{"compound": "bare Cu(111) surface", "system": "one impact of a neutral 5 eV F atom, launched straight down at a 0 K slab, toward a spot 0.1 Å from the highest Cu atom, on a line 0.10 Å from a top Cu and 1.36 Å from another Cu 2.1 Å below the top", "method": "r2SCAN molecular dynamics", "remark": "the total energy wasn't well conserved; one trajectory, not a mean", "highest recoil energy among the slab's copper atoms [eV]": 5.02}